compound & symmetry & theory & result \\
\hline
ScIn2Cl5 & Pnma & r2SCAN+rVV10 & density-of-states mass of the electrons 5.67 mₑ; density-of-states mass of the holes 6.06 mₑ; electrons' least distance to the next band, among the states near their edge 0.00 eV; electron mass in the lightest direction 0.88 mₑ; distance from the electrons' edge to the other spin's 0.00 eV; electrons' distance to the next band at their edge 0.00 eV \\
Cd4ZnSe5 & R3m & r2SCAN+rVV10, without spin-orbit coupling, at 300 K & density-of-states mass of the electrons 0.10 mₑ; density-of-states mass of the holes 1.61 mₑ \\
K2PdC2 & P-3m1, #164 & a calculation of effective masses (r2SCAN on HSE06's structure, without spin-orbit coupling) & density-of-states mass of the electrons 1.04 mₑ; density-of-states mass of the holes 9.90 mₑ; mean hole mass 0.83 mₑ; electrons' least distance to the next band, among the states near their edge 1.21 eV; electron mass in the lightest direction 0.23 mₑ; electron mass in the heaviest direction 0.75 mₑ \\
NbSiO4 & Pmmn, #59 & a calculation of effective masses (r2SCAN on HSE06's structure, without spin-orbit coupling) & density-of-states mass of the electrons 1.66 mₑ; density-of-states mass of the holes 5.81 mₑ; mean hole mass 2.08 mₑ; electrons' least distance to the next band, among the states near their edge 0.33 eV; electron mass in the lightest direction 1.17 mₑ; electron mass in the heaviest direction 2.18 mₑ \\